Calculated properties

W7Ag (space group Cmmm), (010) surface, 6.6 Å film by vdW-DF3-opt1 → density of states N(E) averaged over approximately EF ± 0.2 eV 0.853 states/eV per atom
Ru4Co, (0001) film, ~11 Å thick ({111} of the parent cubic lattice), outermost Ru replaced by Ir by PBEsol (remark: doubtful) → total magnetic moment per atom 0.28 μB per atom